First-principles data

Formula	Case	Theory	Remark	Result
first transition state in the aqueous cleavage of the Ge-Ge bond of Ge(GeH3)(OH)2-GeH3 (a cluster model of germanium) by HF2⁻	3 further explicit waters, etchant at 1 mol/L, associative path; at this point: Ge-F forms	ωB97M-V/SMD//B3LYP-D4	-	Ge-Ge Wiberg bond order (bond to the leaving group) 0.94; intrinsic atomic orbital charge on the central Ge 0.92 e; intrinsic atomic orbital charge on the leaving Ge 0.25 e; Ge-F Wiberg bond order (forming bond) 0.09
transition state in the aqueous oxidation of the Ge-Ge bond of GeH(GeH3)(SiH3)-GeH3 (a cluster model of SiGe) by HO2⁻	3 further explicit waters, etchant at 1 mol/L, one-step oxidation; at this point: 2 Ge-O bonds form, Ge-Ge breaks and O-O breaks	ωB97M-V/SMD//B3LYP-D4	probably too high, as this functional overestimates saddles with a long O-O bond	Ge-Ge Wiberg bond order (bond to the leaving group) 0.67; intrinsic atomic orbital charge on the central Ge 0.01 e; intrinsic atomic orbital charge on the leaving Ge 0.47 e; Ge-O Wiberg bond order (forming bond) 0.24
transition state in the aqueous cleavage of the Ge-Ge bond of Ge(GeH3)(OH)2-GeH3 (a cluster model of germanium) by acid hydrolysis with H3O⁺	3 further explicit waters, etchant at 1 mol/L, direct path with no adduct; at this point: Ge-O forms, Ge-Ge breaks and H transfer	ωB97M-V/SMD//B3LYP-D4	-	Ge-Ge Wiberg bond order (bond to the leaving group) 0.19; intrinsic atomic orbital charge on the central Ge 1.27 e; intrinsic atomic orbital charge on the leaving Ge -0.35 e; Ge-O Wiberg bond order (forming bond) 0.51
the second transition state in the aqueous cleavage of the Ge-Ge bond of GeH(OH)2-GeH3 (a cluster model of germanium) by HF2⁻	3 further explicit waters, etchant at 1 mol/L, associative path; at this point: Ge-Ge breaks	ωB97M-V/SMD//B3LYP-D4	-	Ge-Ge Wiberg bond order (bond to the leaving group) 0.11; intrinsic atomic orbital charge on the central Ge 1.51 e; intrinsic atomic orbital charge on the leaving Ge -0.37 e
first intermediate in the aqueous cleavage of the Ge-Ge bond of Ge(OH)2-Ge on an edge of a ten-atom cage cut from germanium and capped with H, as on a (100) face (a cluster model of germanium) by HF	3 further explicit waters, etchant at 1 mol/L, associative path; at this point: adduct	ωB97M-V/SMD//B3LYP-D4	-	Ge-Ge Wiberg bond order (bond to the leaving group) 0.91; intrinsic atomic orbital charge on the central Ge 0.96 e; intrinsic atomic orbital charge on the leaving Ge 0.01 e; Ge-F Wiberg bond order (new bond) 0.33
intermediate in the aqueous oxidation of the Ge-Ge bond of GeHF2-GeH3 (a cluster model of germanium) by H2O2	3 further explicit waters, etchant at 1 mol/L, multistep oxidation; at this point: adduct	ωB97M-V/SMD//B3LYP-D4	-	Ge-Ge Wiberg bond order (bond to the leaving group) 0.94; intrinsic atomic orbital charge on the central Ge 1.08 e; intrinsic atomic orbital charge on the leaving Ge 0.27 e; Ge-O Wiberg bond order (new bond) 0.59
transition state in the aqueous oxidation of the Ge-Ge bond of Ge(GeH3)2(OH)-GeH3 (a cluster model of germanium) by H2O2	3 further explicit waters, etchant at 1 mol/L, one-step oxidation; at this point: 2 Ge-O bonds form, Ge-Ge breaks, O-O breaks and 2 H transfers	ωB97M-V/SMD//B3LYP-D4	probably too high, as this functional overestimates saddles with a long O-O bond	Ge-Ge Wiberg bond order (bond to the leaving group) 0.64; intrinsic atomic orbital charge on the central Ge 0.55 e; intrinsic atomic orbital charge on the leaving Ge 0.34 e; Ge-O Wiberg bond order (forming bond) 0.25
first intermediate in the aqueous cleavage of the Ge-Ge bond of Ge(OH)3-GeH3 (a cluster model of germanium) by HF	3 further explicit waters, etchant at 1 mol/L, associative path; at this point: adduct	ωB97M-V/SMD//B3LYP-D4	-	Ge-Ge Wiberg bond order (bond to the leaving group) 0.90; intrinsic atomic orbital charge on the central Ge 1.37 e; intrinsic atomic orbital charge on the leaving Ge 0.25 e; Ge-F Wiberg bond order (new bond) 0.40
first transition state in the aqueous oxidation of the Ge-Ge bond of Ge(OH)3-GeH3 (a cluster model of germanium) by peracetic acid	3 further explicit waters, etchant at 1 mol/L, multistep oxidation; at this point: Ge-O forms	ωB97M-V/SMD//B3LYP-D4	-	Ge-Ge Wiberg bond order (bond to the leaving group) 0.91; intrinsic atomic orbital charge on the central Ge 1.33 e; intrinsic atomic orbital charge on the leaving Ge 0.28 e; Ge-O Wiberg bond order (forming bond) 0.13
the second transition state in the aqueous cleavage of the Ge-Ge bond of GeH(OH)2-GeH3 (a cluster model of germanium) by F⁻	3 further explicit waters, etchant at 1 mol/L, associative path; at this point: Ge-Ge breaks	ωB97M-V/SMD//B3LYP-D4	-	Ge-Ge Wiberg bond order (bond to the leaving group) 0.15; intrinsic atomic orbital charge on the central Ge 1.50 e; intrinsic atomic orbital charge on the leaving Ge -0.36 e
first transition state in the aqueous oxidation of the Ge-Ge bond of Ge(GeH3)F2-GeH3 (a cluster model of germanium) by peracetic acid	3 further explicit waters, etchant at 1 mol/L, multistep oxidation; at this point: Ge-O forms and H transfer	ωB97M-V/SMD//B3LYP-D4	-	Ge-Ge Wiberg bond order (bond to the leaving group) 0.93; intrinsic atomic orbital charge on the central Ge 0.98 e; intrinsic atomic orbital charge on the leaving Ge 0.28 e; Ge-O Wiberg bond order (forming bond) 0.27
second transition state in the aqueous oxidation of the Ge-Ge bond of GeH2F-GeH3 (a cluster model of germanium) by HO2⁻	3 further explicit waters, etchant at 1 mol/L, multistep oxidation; at this point: Ge-O forms, Ge-Ge breaks and O-O breaks	ωB97M-V/SMD//B3LYP-D4	probably too high, as this functional overestimates saddles with a long O-O bond	Ge-Ge Wiberg bond order (bond to the leaving group) 0.62; intrinsic atomic orbital charge on the central Ge 0.92 e; intrinsic atomic orbital charge on the leaving Ge 0.19 e
the intermediate in the aqueous cleavage of the Ge-Ge bond of GeH(SiH3)2-GeH3 (a cluster model of SiGe) by HF2⁻	3 further explicit waters, etchant at 1 mol/L, direct path with no adduct; at this point: with the bond broken and a new group on the center	ωB97M-V/SMD//B3LYP-D4	-	Ge-Ge Wiberg bond order (bond to the leaving group) 0.09; intrinsic atomic orbital charge on the central Ge 0.45 e; intrinsic atomic orbital charge on the leaving Ge -0.30 e; Ge-F Wiberg bond order (new bond) 0.45
first intermediate in the aqueous cleavage of the Ge-Ge bond of Ge(GeH3)(OH)2-GeH3 (a cluster model of germanium) by HF with H3O⁺	3 further explicit waters, etchant at 1 mol/L, its parts already together, associative path; at this point: adduct	ωB97M-V/SMD//B3LYP-D4	-	Ge-Ge Wiberg bond order (bond to the leaving group) 0.93; intrinsic atomic orbital charge on the central Ge 0.90 e; intrinsic atomic orbital charge on the leaving Ge 0.32 e; Ge-F Wiberg bond order (new bond) 0.57
first intermediate in the aqueous cleavage of the Ge-Ge bond of Ge(GeH3)(OH)2-GeH3 (a cluster model of germanium) by OH⁻	3 further explicit waters, etchant at 1 mol/L, associative path; at this point: adduct	ωB97M-V/SMD//B3LYP-D4	-	Ge-Ge Wiberg bond order (bond to the leaving group) 0.91; intrinsic atomic orbital charge on the central Ge 0.94 e; intrinsic atomic orbital charge on the leaving Ge 0.21 e
first transition state in the aqueous cleavage of the Ge-Ge bond of GeH(SiH3)2-GeH3 (a cluster model of SiGe) by OH⁻	3 further explicit waters, etchant at 1 mol/L, direct path with no adduct; at this point: Ge-O forms, Ge-Ge breaks and H transfer	ωB97M-V/SMD//B3LYP-D4	-	Ge-Ge Wiberg bond order (bond to the leaving group) 0.68; intrinsic atomic orbital charge on the central Ge 0.21 e; intrinsic atomic orbital charge on the leaving Ge -0.04 e; Ge-O Wiberg bond order (forming bond) 0.31
first transition state in the aqueous cleavage of the Ge-Ge bond of Ge(SiH3)2(OH)-GeH3 (a cluster model of SiGe) by HF2⁻	3 further explicit waters, etchant at 1 mol/L, direct path with no adduct; at this point: Ge-F forms and Ge-Ge breaks	ωB97M-V/SMD//B3LYP-D4	-	Ge-Ge Wiberg bond order (bond to the leaving group) 0.15; intrinsic atomic orbital charge on the central Ge 0.84 e; intrinsic atomic orbital charge on the leaving Ge -0.38 e; Ge-F Wiberg bond order (forming bond) 0.52